Calculated properties

We ran optB88-vdW//rev-vdW-DF2 on the reaction N2H4* → 2 NH2* on Ru(10-15) precovered with 8.9 O per nm² (1.35 nm² cell) (remark: the same calculation in rev-vdW-DF2 missed its lab check on clean surfaces' barriers; the layer rearranges into a higher form than its reference, and a lower one may exist; the search may have missed a lower arrangement of the layer) and found that its E_TS − E_IS, with the adsorbed reactant as initial state is 0.83 eV, its reverse reaction barrier with respect to separately adsorbed products is 2.25 eV and its change in transition-state energy from the clean surface, with both energies relative to the gas is 0.34 eV.
When gaseous GeCl3(OEt) (name: trichloro(ethoxy)germane) is calculated with G0W0@ωB97X-D3(BJ)//ωB97X-D3(BJ) (remark: not checked against measurements), the IE of occupied level 14, numbered from the top with degenerate levels merged is 21.0 eV, the IE of occupied level 15, numbered from the top with degenerate levels merged is 24.6 eV, the IE of occupied level 16, numbered from the top with degenerate levels merged is 25.3 eV, the IE of occupied level 17, numbered from the top with degenerate levels merged is 26.5 eV and the IE of occupied level 18, numbered from the top with degenerate levels merged is 31.5 eV.
When the point defect H(i) in gallium phosphide (spin-polarized, total moment 0 μB at charge state +1 and 1 μB at charge state 0, not the lowest-energy structure but a metastable one at charge state +1) is calculated with r²SCAN (remark: one charge is never the lowest (negative U); this method missed its lab check), the trap level E_t − E_v (+1/0) is 0.86 eV and the trap depth E_c − E_t (+1/0) is 0.99 eV.
When Al(C2H5)Cl2 adsorbate on D0₂₃-type ZrAl3(110), Al termination is calculated with detailed balance with unit sticking on RPBE//rev-vdW-DF2 (remark: the same calculation in rev-vdW-DF2 missed its lab check on binding energies), the base-10 logarithm of the desorption rate constant in s⁻¹ at 200 °C is 7.2, the base-10 logarithm of the desorption rate constant in s⁻¹ at 300 °C is 9.0 and the base-10 logarithm of the desorption rate constant in s⁻¹ at 400 °C is 10.2.
When a C atom (in C4H12NSi; bonded to 3 H and C; one of 2 alike) of the adsorbed product of the step SiH2(NEt2)2 → SiH2(NEt2)* + NEt2* on bare (-111) surface of monoclinic HfO2 (θ = 0.76 nm⁻²) is calculated with r2SCAN ΔSCF on r2SCAN+rVV10 geometries (remark: not checked against measurements; the product may have lower forms), the C 1s binding energy shift vs. C bonded to 3 H and C in gas-phase BDEAS is 0.03 eV, the initial-state part of the C 1s shift (relative to C bonded to 3 H and C in gaseous SiH2(NEt2)2) is 1.15 eV and the final-state (screening) part of the C 1s shift (relative to C bonded to 3 H and C in gaseous SiH2(NEt2)2) is -1.12 eV.
When Ga at the Σ3 (112)[1-10] symmetric tilt grain boundary in bcc Mo (substituting for Mo 1.4 Å from the boundary plane, one solute atom per 0.73 nm²) is calculated with r²SCAN (remark: this method missed its lab check), the ΔE_seg (bulk Mo substitutional reference, negative = exothermic segregation) is -0.18 eV.
We ran DD-PBE0 on HSE06 geometries on the point defect Ag(C) in carbon (#227) (charge -2, spin 1/2, about Cs symmetry, nucleus: Ag with 12 C at 1.90 to 2.59 Å, part of the defect, 1.91 Å from the atom with the most spin) (remark: transition-metal guests' couplings missed their lab check; the orbital term is left out, and may be large) and found that its axial component b of the ¹⁰⁷Ag hyperfine tensor (A_∥ = A_iso + 2b) is -37.8 MHz.
When a primary Te recoil in antimony telluride (tetradymite structure, PKA bonded to 3 Sb, 140-atom supercell at 0 K, r2SCAN+rVV10 lattice constants, recoil direction [-1 0.34 0.66 -0.45], 100° off the nearest bond direction, impact parameter 1.7 Å to the Te atom 3.5 Å ahead, single trajectory at a PKA energy of 17.2 eV) is calculated with r²SCAN (remark: not checked against measurements), the total formation energy of the relaxed residual defects is 2.71 eV.
We ran ωB97M-V//ωB97X-D3(BJ) on gaseous Co(NO) (name: nitrosylcobalt) (remark: the double hybrid and the other functionals disagree; a ground state's spin is unsure; spin-contaminated; lacks the spin-orbit correction) and found that its vertical ionization energy is 7.35 eV.
When the first transition state in the aqueous oxidation of the Si-B bond of SiF3-BH3⁻ (a cluster model of boron-doped silicon) by peracetic acid (3 further explicit waters, etchant at 1 mol/L, multistep oxidation; at this point: Si-O forms and 2 H transfers) is calculated with ωB97M-V/SMD//B3LYP-D4, the WBI(Si–B_leaving) is 0.94, the q_IAO(central Si) is 1.70 e, the leaving-boron IAO charge is -0.83 e and the Wiberg bond index of the forming Si–O bond is 0.40.
When In-Ga-O in the amorphous phase (In:Ga at. ratio 2:1) (undefected) is calculated with r²SCAN (remark: such values missed their lab check, which had only other elements; a learned potential made the glass), the per-sample mean magnitude of the ¹¹⁵In nuclear quadrupole coupling constant C_Q, averaged across 8 quenched samples is 203 MHz, the average absolute indium-115 quadrupole coupling constant C_Q (smallest of 8 quenched samples) is 190 MHz, the mean absolute C_Q(¹¹⁵In), max. of 8 quenched samples is 217 MHz and the 1σ of the mean absolute ¹¹⁵In C_Q over 8 quenched samples is 10 MHz.
When the reaction dmap* → CH3CHCH2N(CH3)CH3* + O* on Al-terminated Ni2Al3(10-11) (dmap: 1-dimethylamino-2-propoxide) is calculated with harmonic transition-state theory on RPBE//rev-vdW-DF2, the base-10 logarithm of the forward reaction rate constant in s⁻¹ at 200 °C is -0.6, the base-10 logarithm of the forward reaction rate constant in s⁻¹ at 300 °C is 1.9, the base-10 logarithm of the forward reaction rate constant in s⁻¹ at 400 °C is 3.7 and the log10 k_b (s⁻¹ per site, unit coverages) at 300 °C is -11.6.
We ran HSE06 on r2SCAN+rVV10 geometries on charge-compensated Ca-doped tetragonal HfO2 (P42/nmc) with Ca on 6.25% of cation sites and vacancies on 3.12% of O sites (ε_xx = ε_yy = -2% referred to the polar phase's (111) plane, this phase's own lowest-energy orientation, one SQS realization, Hf30Ca2O62) (remark: the same calculation in r2SCAN+rVV10 missed its lab check; the tetragonal cell is distorted, and is tetragonal only on average) and found that its energy relative to the polar orthorhombic Pca2_1 film is -45.9 meV per formula unit.
When Ge on Si's site next to interstitial H in alpha-quartz SiO2 (P3221) (in its lowest form at each charge) is calculated with DD-r2SCAN (remark: not checked against measurements), the trap level E_t − E_v (+1/-1) is 6.61 eV, the pressure coefficient of ε(+1/-1) − E_V is 115 meV/GPa and the pressure derivative of the (+1/-1) level depth below the conduction-band minimum is 14 meV/GPa.
We ran HSE06 + transition-state theory with a kT/h prefactor on a Si dangling bond (backed by three Si, a centre of the Pb family) near the interface of SiO2 on Si0.75Ge0.25(110) strained to Si (0.9 Å into the Si0.75Ge0.25 from interface 1, total charge 0, reaction: Si-H + HF → Si-F + H2) (remark: one path at one site in one model; not checked against measurements) and found that its base-10 logarithm of the zero-point-corrected forward rate in s⁻¹ at 125 °C is -7.0, its base-10 logarithm of the zero-point-corrected forward rate in s⁻¹ at 400 °C is 1.4, its base-10 logarithm of the reverse rate constant (s⁻¹) including zero-point energy at 125 °C is -15.7 and its base-10 logarithm of the reverse rate constant (s⁻¹) including zero-point energy at 400 °C is -3.8.
When the reaction Si-H* + WF6 → Si-WF5* + HF (ligand exchange on a hydrogen-ended surface) on 4H-SiC(0001), with one H on each top Si atom (0.98 nm² cell) is calculated with transition-state theory on rev-vdW-DF2//r2SCAN+rVV10 (remark: not checked against measurements; a lower path may exist; on the hexagonally stacked one of this polytype's two terraces), the common logarithm of the reaction rate in s⁻¹ per open site under 1 Torr of reactant gas at 100 °C is -36.6, the common logarithm of the reaction rate in s⁻¹ per open site under 1 Torr of reactant gas at 200 °C is -28.5, the common logarithm of the reaction rate in s⁻¹ per open site under 1 Torr of reactant gas at 300 °C is -23.2, the common logarithm of the reaction rate in s⁻¹ per open site under 1 Torr of reactant gas at 400 °C is -19.4, the log_10 k(100 °C) for barrier crossing by the adsorbed reactant (k in s⁻¹) is -27.9 and the log_10 k(200 °C) for barrier crossing by the adsorbed reactant (k in s⁻¹) is -19.4.
We ran r2SCAN on HSE06 geometries on a Cl(O)-Ga(Al) pair in corundum (alumina) (0 charge state, S = 1/2, symmetry close to C1) (remark: this charge is never the stable one) and found that its integrated spin density summed over all Al sites is 0.03 electrons, its integrated spin density summed over all Cl sites is 0.05 electrons, its integrated spin density summed over all Ga sites is 0.45 electrons and its integrated spin density summed over all O sites is 0.48 electrons.
When the reaction Sr-O + NH3 → Sr-NH2 + H-O of one molecule with one Sr-O bond in amorphous SrTiO3 (at one 2.5 Å bond picked as typical, with the attacked Sr bonded to 8 O, and the leaving O to 1 Ti and 4 Sr at angles of 87°, 95°, 104° and 105° to the bond) is calculated with r2SCAN on r2SCAN+rVV10 geometries (remark: not checked against measurements; a learned potential made the glass; other bonds change too; the search is unsure in glasses with a metal), the E(pre-reaction complex) − E(empty glass) − E(free molecule) is 0.67 eV.
When an isolated Na adatom on Ni(111) is calculated with RPBE (remark: the same calculation in r2SCAN+rVV10 missed its lab check on barriers; a barrier under about 0.01 eV isn't resolved), the minimum activation energy for surface diffusion by hopping is 0.004 eV.
We ran harmonic transition-state theory on r2SCAN+rVV10//rev-vdW-DF2 on the reaction cyclo[CH2CH2CH2CH2CH2CH2CH2CH]* → cyclo[CH2CH2CH2CH2CH2CH2CHCH]* + H* on Al/Cu-terminated η2-CuAl(001) (axes b < c < a) (remark: the same calculation in rev-vdW-DF2 missed its lab check on barriers) and found that its base-10 logarithm of the forward reaction rate constant in s⁻¹ at 200 °C is 2.6, its base-10 logarithm of the forward reaction rate constant in s⁻¹ at 300 °C is 4.5, its base-10 logarithm of the forward reaction rate constant in s⁻¹ at 400 °C is 5.8 and its log10 k_b (s⁻¹ per site, unit coverages) at 300 °C is 6.1.
We ran RPBE on r2SCAN geometries on amorphous TiB2 with one Ti atom replaced by Na (mean value over the sites sampled) (remark: not checked against measurements; a learned potential made the glass) and found that its formation energy of the substitutional atom, bulk Na and Ti references is 3.65 eV.
When an O atom (bonded to 3 In and 1 Zn; 3.19 Å from the defect) at an O vacancy holding one H (charge +1; as H on metal; the missing O was bonded to 3 In; nearest metals In at 2.1 Å, In at 2.3 Å, In at 2.4 Å, Zn at 3.1 Å and In at 3.8 Å) in In-Zn-O in the amorphous phase (In:Zn at. ratio 5:1) is calculated with LAK on r2SCAN geometries (remark: such values missed their lab check; a learned potential made the glass; the sign means little, as η is near 1), the C_Q(¹⁷O) is 0.98 MHz.
We ran r²SCAN on a F(O)-Hf(Y) pair in cubic yttrium oxide (#206) (defect charge 0, Y site with CN = 6, host d(Y–O) = 2.25–2.33 Å) (remark: such values missed their lab check) and found that its ΔE_B(O 1s) w.r.t. perfect bulk (initial-state approx., 1 atom, 3.7 Å from defect center) is -0.18 eV, its ΔE_B(O 1s) w.r.t. perfect bulk (initial-state approx., 1 atom, 3.8 Å from defect center) is -0.29 eV, its ΔE_B(O 1s) w.r.t. perfect bulk (initial-state approx., 1 atom, 4.1 Å from defect center) is 0.41 eV and its ΔE_B(O 1s) w.r.t. perfect bulk (initial-state approx., 1 atom, 4.7 Å from defect center) is -0.21 eV.
We ran PBEsol on r2SCAN geometries on interstitial H (3.1 Å into the electrode from the electrode's outer plane that the polarization points away from; nearest its centre are H at 0.0 Å, W at 1.8 Å and W at 1.8 Å) in a stack of W(001)/o-Hf0.5Zr0.5O2/W(001) capacitor with an excess of 6.0 O/nm² (remark: atoms' shifts narrowly missed their lab check; one small model of the interface; the stack has a lower, rebuilt form) and found that its mean defect-induced chemical shift of the tungsten 4f binding energy (initial state, 2 atoms at 3.5 Å from the defect centre) is 0.02 eV, its mean defect-induced chemical shift of the tungsten 4f binding energy (initial state, 2 atoms at 3.6 Å from the defect centre) is 0.01 eV, its initial-state W 4f XPS shift produced by the defect at a single atomic site 3.7 Å from its center is 0.00 eV and its mean defect-induced chemical shift of the tungsten 4f binding energy (initial state, 3 atoms at 3.8 Å from the defect centre) is 0.01 eV.
When gaseous HF (name: hydrogen fluoride) is calculated with binary-encounter-Bethe (BEB) theory on G0W0 levels//ωB97X-D3(BJ) (remark: not checked against measurements), the k_ion (Maxwellian electrons, k_BT = 2 eV) is 3e-18 m³/s, the k_ion (Maxwellian electrons, k_BT = 3 eV) is 6.1e-17 m³/s, the k_ion (Maxwellian electrons, k_BT = 5 eV) is 7.9e-16 m³/s and the k_ion (Maxwellian electrons, k_BT = 10 eV) is 6.8e-15 m³/s.
We ran LDA on r2SCAN+rVV10 geometries on a short-circuited metal-ferroelectric-metal capacitor with (001)-oriented Pca21 ZrO2 and CoAl(110) electrodes (8 cation planes thick, CsCl-type CoAl strained to fit the film, abrupt single-domain model, polarization counted from cubic fluorite, polarized from bottom to top, with one O moved from the film's outermost layer into the electrode at the bottom interface, one per 80 Å², neutral cell) (remark: the same calculation in r2SCAN+rVV10 missed its lab check; the electrode is strained by up to 6.5%; an energy is sensitive to spin) and found that its energy cost of moving the O atom from the film into the electrode is 2.97 eV.
When the point defect V(Se) in zinc selenide (total magnetic moment 0 μB for q = +2 and 1 μB for q = +1) is calculated with DD-r2SCAN (remark: one charge is never the lowest (negative U); such values missed their lab check), the vertical electron photoionization energy of the defect in charge state +1 is 1.85 eV and the vertical optical emission energy, defect to valence band, charge +1 before capture is 0.96 eV.
We ran ωB97M-V//ωB97X-D3(BJ) on the gas-phase dissociation Ge(SMe)4⁺ → Ge(SMe)3 + SMe⁺ (rearranged) (remark: not checked against measurements) and found that its dissociation energy at 0 K is 2.73 eV.
When an O atom (bonded to 3 In; 3.77 Å from the defect) at an O vacancy with one H 2.8 Å away (charge -1; as H on metal; the missing O was bonded to 4 In; the metals nearest to the vacant site are In at 1.8 Å, In at 2.1 Å, In at 2.1 Å, In at 2.6 Å and In at 3.7 Å) in amorphous In2O3 is calculated with LAK on r2SCAN geometries (remark: such values missed their lab check; a learned potential made the glass; it may ionize in a larger cell; metals trap two of the electrons, and in HSE06 such forms are almost never as stable as charge +1), the C_Q(¹⁷O) is 3.96 MHz.
When the reaction 1/2 H2(g) → H(surface) on initially bare Ag(111), after adsorbing 13.9 H per nm² (0.86 nm² cell) is calculated with RPBE//r2SCAN+rVV10 (remark: r2SCAN+rVV10 missed its lab check), the mean reaction energy between zero coverage and this coverage is 0.43 eV and the interval-averaged reaction energy (coverage from 10.4/nm² to the current coverage) is 0.70 eV.
We ran r2SCAN+rVV10 on a C atom (bonded to 3 H and N; one of 4 alike) of intact adsorbed W(NtBu)2(NMe2)2 on bare (100) face of MgO (θ = 0.57 nm⁻²) and found that its smallest bonded C–H distance is 1.09 Å, its maximum bond distance r_max(C–H) is 1.10 Å, its C-N bond distance is 1.46 Å and its vertical offset Δz from the highest non-H atom of the pre-adsorption surface is 2.9 Å.
When the removal of one surface atom as GeO(g) on Ge(111) surface with each top-layer Ge bonded to one Cl, after 7.2 O/nm² are adsorbed (periodic surface cell, 1.25 nm² in area) is calculated with HSE06//r2SCAN+rVV10 (remark: not checked against measurements; a rebuilt layer, which a real surface needn't reach; an upper bound), the lowest removal energy found among the sites, with any ligands supplied by the surface is 3.82 eV.